First-principles data

Q: What does r²SCAN give for tetragonal SrNbO3?
A: The density ρ is 5.79 g/cm³, the signed distance to the hull of all other phases (positive above) is 1 meV per atom, the E_coh per atom is 6.44 eV atom⁻¹ and the density of states at the Fermi energy is 0.25 per eV per atom.

Q: What does r²SCAN give for LiHfF5 (I-4)?
A: The density ρ is 4.77 g/cm³.

Task: estimate the r²SCAN+rVV10 result for LuYS3 (Imm2).
Answer: density ρ 4.80 g/cm³, signed distance to the hull of all other phases (positive above) 25 meV per atom and E_coh per atom 5.99 eV atom⁻¹

Task: estimate the r²SCAN+rVV10 result for CsCu5S3 (Pmma).
Answer: density ρ 5.55 g/cm³, signed distance to the hull of all other phases (positive above) 0 meV per atom and E_coh per atom 3.89 eV atom⁻¹

Task: estimate the r²SCAN result for KGe3P (P3m1).
Answer: density ρ 3.84 g/cm³, signed distance to the hull of all other phases (positive above) 99 meV per atom and E_coh per atom 3.32 eV atom⁻¹

Task: estimate the r²SCAN+rVV10 result for KCdGeAs2 (P-1).
Answer: density ρ 4.79 g/cm³, signed distance to the hull of all other phases (positive above) -23 meV per atom and E_coh per atom 2.88 eV atom⁻¹

Task: estimate the r²SCAN result for YTh7C (R3m).
Answer: density ρ 10.68 g/cm³ and E_coh per atom 6.00 eV atom⁻¹

Task: estimate the r²SCAN result for TaMoS4 (P-6m2).
Answer: density ρ 5.68 g/cm³, signed distance to the hull of all other phases (positive above) 19 meV per atom, E_coh per atom 5.30 eV atom⁻¹ and density of states at the Fermi energy 0.31 per eV per atom

Task: estimate the r²SCAN result for La2MnPdO6 (R-3).
Answer: density ρ 7.14 g/cm³ and E_coh per atom 5.81 eV atom⁻¹

Task: estimate the r²SCAN+rVV10 result for barium oxide chloride (Ba4OCl6) (P63mc).
Answer: density ρ 4.01 g/cm³, signed distance to the hull of all other phases (positive above) -40 meV per atom and E_coh per atom 4.84 eV atom⁻¹
Experiment gives it a density of 3.98 g/cm³ (single crystal, directly measured density, direct density measurement).

Q: What does r²SCAN give for MgHgZn (P63/mmc)?
A: The density ρ is 8.49 g/cm³, the E_coh per atom is 1.33 eV atom⁻¹ and the density of states at the Fermi energy is 0.258 per eV per atom.

Task: estimate the r²SCAN result for Nb2InSb3 (P-4m2).
Answer: density ρ 8.41 g/cm³, E_coh per atom 3.99 eV atom⁻¹ and density of states at the Fermi energy 0.332 per eV per atom

Q: What does r²SCAN+rVV10 give for Na4In2H (Cmmm)?
A: The density ρ is 3.26 g/cm³, the E_coh per atom is 1.91 eV atom⁻¹ and the density of states at the Fermi energy is 0.341 per eV per atom.

Task: estimate the r²SCAN+rVV10 result for h-BN (P63/mmc).
Answer: density ρ 2.33 g/cm³, signed distance to the hull of all other phases (positive above) -1249 meV per atom and E_coh per atom 6.96 eV atom⁻¹
As measured, it has a density of 2.27 g/cm³ (hexagonal, ceramic, sintered) and a cohesive energy of 6.6 eV per atom (hexagonal).

Task: estimate the r²SCAN result for 1T-tantalum disulphide.
Answer: density ρ 6.64 g/cm³, signed distance to the hull of all other phases (positive above) 23 meV per atom, E_coh per atom 5.80 eV atom⁻¹ and density of states at the Fermi energy 0.51 per eV per atom
In experiments on it, the density is 7.16 g/cm³ (1s, x-ray). In experiments on TaS2 (phase not stated), the cohesive energy is 5.87 eV per atom.

Task: estimate the r²SCAN result for Ca3Sb5AsO18 (P321).
Answer: density ρ 5.46 g/cm³, signed distance to the hull of all other phases (positive above) 62 meV per atom and E_coh per atom 4.69 eV atom⁻¹